According to B3LYP-D4/C-PCM with 12 explicit outer waters, aqueous [Cu(C6H5O2)(H2O)3]⁺ (square pyramidal, doublet, ligand bound by 1 phenolic O and 1 phenolic OH, protonated at coordinated phenolic O; ligand, in any protonation state: catecholate) (remark: a structure keeps a stray imaginary mode) has a mean bond length from Cu to the ligand's phenolic O of 1.956 Å, a mean bond length from Cu to the ligand's phenolic OH of 2.026 Å, a mean copper–oxygen distance for inner-sphere water ligands of 2.096 Å, a number of H-bonds donated by the solute to the outer waters of 7 and a number of HOH···solute hydrogen bonds from the outer waters of 3.